Calculated properties

## ZnBa3O4 in Pnma
the study of doping limits (r²SCAN, against HSE06's band edges) results
p-type doping limit relative to the valence band maximum: 0.64 eV
n-type doping limit below the conduction band minimum: 1.83 eV

## LaAgO2 in R-3m
the study of doping limits (r²SCAN, against HSE06's band edges) results
p-type doping limit relative to the valence band maximum: 0.75 eV

## rutile SnO2 in P42/mnm
the study of doping limits (r²SCAN+rVV10, against HSE06's band edges) results
p-type doping limit relative to the valence band maximum: 0.47 eV
n-type doping limit below the conduction band minimum: -2.51 eV

## MgCd3Se4 in P-43m
the study of doping limits (r²SCAN+rVV10, against HSE06's band edges) results
p-type doping limit relative to the valence band maximum: 0.08 eV
n-type doping limit below the conduction band minimum: -0.63 eV

## InMgCuTe3 in I-42d
the study of doping limits (r²SCAN+rVV10, against HSE06's band edges) results
p-type doping limit relative to the valence band maximum: 0.34 eV
n-type doping limit below the conduction band minimum: 0.469 eV

## MgZnS2 in Pna21
the study of doping limits (r²SCAN, against HSE06's band edges) results
p-type doping limit relative to the valence band maximum: 0.12 eV
n-type doping limit below the conduction band minimum: 0.272 eV

## SrLaTa2O3N3 in Pc
the study of doping limits (r²SCAN+rVV10, against HSE06's band edges) results
p-type doping limit relative to the valence band maximum: 1.58 eV
n-type doping limit below the conduction band minimum: -0.01 eV

## Al2Zn3S6 in C2
the study of doping limits (r²SCAN, against HSE06's band edges) results
p-type doping limit relative to the valence band maximum: 0.96 eV
n-type doping limit below the conduction band minimum: 0.859 eV